Q: What does HSE06 hybrid DFT give for zinc blende cuprous chloride (F4̄3m)?
A: The net magnetization is 0.00 μ_B/atom.

Task: estimate the r2SCAN meta-GGA result for H3 V2 Zr1 (P4/nmm) (remark: the magnetic order is undecided).
Answer: net magnetization 0.12 μ_B/atom

Task: estimate the r2SCAN+rVV10 result for Rb2Si2O5 (C2/c).
Answer: net magnetization 0.00 μ_B/atom

Q: What does r2SCAN meta-GGA give for Heusler Cu2TiIn (Fm-3m)?
A: The net magnetization is 0.00 μ_B/atom.

Task: estimate the r2SCAN+rVV10 result for Ge2 Na2 O7 Si2 (P3̄).
Answer: net magnetization 0.00 μ_B/atom

Q: What does optB86b-vdW give for Cl2 O5 W2 (C2/m)?
A: The net magnetization is 0.00 μ_B/atom.

Q: What does r2SCAN+rVV10 give for Mg1 P4 Rh6 (P6̄m2)?
A: The net magnetization is 0.00 μ_B/atom.

Task: estimate the r2SCAN meta-GGA result for BaMg4P (Cmmm).
Answer: net magnetization 0.00 μ_B/atom

Task: estimate the r2SCAN meta-GGA result for Mo1 O3 Tl1 (Pm3̄m).
Answer: net magnetization 0.03 μ_B/atom

Q: What does HSE06 hybrid DFT give for RbTlH2S2 (I4/m)?
A: The net magnetization is 0.00 μ_B/atom.

Q: What does r2SCAN+rVV10 give for CsGeI₃ (caesium germanium iodide) (Cmc2₁)?
A: The net magnetization is 0.00 μ_B/atom.

Q: What does r2SCAN meta-GGA give for Na₂PtF₆ (sodium hexafluoroplatinate) (P321)?
A: The net magnetization is 0.00 μ_B/atom.

Task: estimate the r2SCAN meta-GGA result for Li5PSe4Cl2 (Amm2).
Answer: net magnetization 0.00 μ_B/atom

Q: What does r2SCAN meta-GGA give for Hg2 Mg1 Na1 (Fm3̄m)?
A: The net magnetization is 0.00 μ_B/atom.

Q: What does HSE06 hybrid DFT give for Ca3 O1 Sn1 (P6₃/mmc)?
A: The net magnetization is 0.00 μ_B/atom.

Q: What does r2SCAN meta-GGA give for Ge5 La2 Pd3 (Ibam)?
A: The net magnetization is 0.00 μ_B/atom.

Task: estimate the r2SCAN meta-GGA result for Cl6 K4 Mg1 (R3̄c).
Answer: net magnetization 0.00 μ_B/atom

Task: estimate the r2SCAN+rVV10 result for Li2TeCl6 (P-31m).
Answer: net magnetization 0.00 μ_B/atom

Task: estimate the r2SCAN+rVV10 result for As3 Ba2 Cd2 Li1 (P6₃/mmc).
Answer: net magnetization 0.00 μ_B/atom

Task: estimate the r2SCAN meta-GGA result for Ni4P (P-421c).
Answer: net magnetization 0.00 μ_B/atom

Q: What does r2SCAN+D4 give for As2 Cl2 O3 Zn1 (P2₁2₁2₁)?
A: The net magnetization is 0.00 μ_B/atom.

Q: What does r2SCAN meta-GGA give for La1 Rh2 Sb2 (P4/nmm) (remark: the magnetic order is undecided)?
A: The net magnetization is 0.00 μ_B/atom.

Q: What does r2SCAN meta-GGA give for Pd4H3 (R-3m)?
A: The net magnetization is 0.00 μ_B/atom.

Task: estimate the r2SCAN meta-GGA result for Al1 Be2 Pd1 (Fm3̄m).
Answer: net magnetization 0.00 μ_B/atom